## PtNiAgAl3 [P3m1]
r2SCAN results
remark: doubtful
D(E) averaged from about 0.2 eV below to about 0.2 eV above EF: 0.350 states/eV per atom

## monoclinic In2SSeTe [#8], two-dimensional crystal, 2 layers
r2SCAN+D3(BJ) results
D(E) averaged from about 0.2 eV below to about 0.2 eV above EF: 0.105 states/eV per atom

## MgHf2Ni2 [P4/mbm], (100) surface, 14.4 Å film
rMS-RPBEl results
D(E) averaged from about 0.2 eV below to about 0.2 eV above EF: 0.754 states/eV per atom

## orthorhombic SrPt2In3(110) surface [#63], 13.5 Å film
SG4 results
D(E) averaged from about 0.2 eV below to about 0.2 eV above EF: 0.515 states/eV per atom

## Sc2Au3Ag, (110) film, about 12 Å thick, with Cu for the outermost Ag
PBEsol results
D(E) averaged from about 0.2 eV below to about 0.2 eV above EF: 0.550 states/eV per atom

## CaMgIn [Pnma], (001) surface, 4.4 Å film
HSE06 results
D(E) averaged from about 0.2 eV below to about 0.2 eV above EF: 0.908 states/eV per atom

## Ir5RhAl6 [Cmmm], (010) surface, 12.7 Å film
HSE06 results
D(E) averaged from about 0.2 eV below to about 0.2 eV above EF: 0.226 states/eV per atom

## monoclinic MoRuNi(010) surface [#11], 6.3 Å film
r2SCAN results
D(E) averaged from about 0.2 eV below to about 0.2 eV above EF: 1.229 states/eV per atom

## cubic In2Ge(110) surface [#225], 9.5 Å film
PBEsol results
remark: doubtful
D(E) averaged from about 0.2 eV below to about 0.2 eV above EF: 0.550 states/eV per atom

## triclinic WReTe4 [#2], two-dimensional crystal, 2 layers
rev-vdW-DF2 results
D(E) averaged from about 0.2 eV below to about 0.2 eV above EF: 0.320 states/eV per atom

## tetragonal MnPdNiGa [#119]
r2SCAN results
D(E) averaged from about 0.2 eV below to about 0.2 eV above EF: 0.385 states/eV per atom
average vF: 6.585 10⁵ m/s
spin polarization near the Fermi level: -1.66 %
maximum local spin moment: 3.934 Bohr magnetons

## tetragonal In4SnTe5(100) surface [#139], 8.8 Å film
r2SCAN results
D(E) averaged from about 0.2 eV below to about 0.2 eV above EF: 0.402 states/eV per atom